First-principles data

| crystal | case | theory | remark | result |
|---|---|---|---|---|
| a-SiO$_2$ (4.1 OH/nm²) | reaction O-H* + InCp → O-In* + CpH (InCp = (cyclopentadienyl)indium), slab cell with a surface area of 1.45 nm² | rev-vdW-DF2//r²SCAN+rVV10 | r2SCAN+rVV10 missed its lab check on barriers; one patch of a glass that a learned potential made; the slab has a lower form | apparent barrier (transition state vs. separated reactants) 0.03 eV |
| amorphous ZrSiO$_4$ network | reaction Si-O + H2O → Si-OH + H-O of one molecule with one Si-O bond, at a representative 1.67 Å Si–O bond, with the attacked Si coordinated by 4 O, and the leaving O by 1 Si and 2 Zr at 126° and 129° to that bond | PBE0-D3(BJ) on r²SCAN+rVV10 geometries | barely checked against measurements; a learned potential made the glass; other bonds change too; probably about 0.2 eV too low, to judge by coupled cluster on molecules; the search is unsure in glasses with a metal; the attacked bond doesn't fully break | E(TS) − E(free molecule) − E(empty glass) 1.34 eV |
| amorphous WO$_3$ surface bearing 4.1 OH groups per square nanometer, a model of the native oxide on W metal | reaction O-[C3H9Si]* + MoO2Cl2 → O-MoOCl2(O[C3H9Si])* at a full inhibitor layer of (dimethylamino)trimethylsilane (bound by SiMe3(NMe2) + H* → SiC3H9* + C2H7N; 2.7 per nm²), slab cell with a surface area of 1.46 nm² | HSE06-D3(BJ)//r²SCAN+rVV10 | not checked against measurements; one patch of a glass that a learned potential made | apparent barrier (transition state vs. separated reactants) 1.47 eV; energy barrier with respect to the adsorbed state 2.02 eV; ΔE, separated reactants → adsorbed products -0.17 eV |
| Cu$_2$O(100) slab with 5.6 bridge-bonded OH per nm² (native Cu oxide model) | reaction Hf(NMe2)4 → Hf(NMe2)3* + NMe2* (Hf(NMe2)4 = tetrakis(dimethylamido)hafnium) at a full inhibitor layer of ethanol (bound by EtOH + OH* → C2H5O* + H2O; 5.6 per nm²), slab cell with a surface area of 1.43 nm² | r²SCAN+rVV10 | not checked against measurements; a surface atom is drawn up, over an unknown barrier; from a constrained structure, not a true saddle | apparent barrier (transition state vs. separated reactants) 3.48 eV; energy barrier with respect to the adsorbed state 4.07 eV |
| bare ruthenium(0001) | reaction Ru(chd)(CO)3 → C9H7O3Ru* + H* (by C-H scission; Ru(chd)(CO)3 = tricarbonyl(1,3-cyclohexadiene)ruthenium) at a full inhibitor layer of butanal (bound by butanal → C4H7O* + ½ H2; 3.8 per nm²), slab cell with a surface area of 1.57 nm² | r²SCAN+rVV10 | not checked against measurements; the inhibitors move aside, over an unknown barrier | apparent barrier (transition state vs. separated reactants) 0.55 eV; energy barrier with respect to the adsorbed state 1.30 eV; ΔE‡ shift of the TS level by the inhibitor (inhibited − uninhibited, best site on each) 3.53 eV |
| a-HfO$_2$ (6.7 OH/nm²) | reaction [C4H7O2]* + HfCp(NMe2)3 → NMe2* + [C4H7O2]Hf(C5H5)(NMe2)2* (HfCp(NMe2)3 = (cyclopentadienyl)tris(dimethylamido)hafnium) at a full inhibitor layer of butanoic acid (bound by nPrCOOH + OH* → C4H7O2* + H2O; 5.0 per nm²), slab cell with a surface area of 1.19 nm² | r²SCAN+rVV10 | not checked against measurements; from a constrained structure, not a true saddle; one patch of a glass that a learned potential made | apparent barrier (transition state vs. separated reactants) 3.23 eV; energy barrier with respect to the adsorbed state 4.01 eV |
| bare Al$_{0.5}$Ga$_{0.5}$N(10$\bar{1}$0) surface | reaction NH3(g) → NH2* + H* (dissociative adsorption; NH2 goes to the Ga atom and H to the N atom) at two bonded surface atoms (bare Ga and bare N), lateral cell area of 1.27 nm² | r²SCAN+rVV10 | this method missed its lab check on barriers; one random arrangement of the alloy | apparent activation energy (TS relative to the separated reactants) -0.82 eV; barrier for the reverse reaction 1.26 eV |
| clean TiN (100) facet | reaction [C2H3O2]* + Mo(cht)(CO)3 → [C2H3O2]Mo(cht)(CO)2* + CO (Mo(cht)(CO)3 = tricarbonyl(cycloheptatriene)molybdenum) at a full inhibitor layer of acetic acid (bound by AcOH → C2H3O2* + ½ H2; 5.6 per nm²), less one molecule per cell,, slab cell with a surface area of 1.78 nm² | r²SCAN+rVV10 | not checked against measurements; a spectator ligand has slipped on or left its metal; an unconfirmed saddle | apparent barrier (transition state vs. separated reactants) 1.38 eV; energy barrier with respect to the adsorbed state 2.54 eV |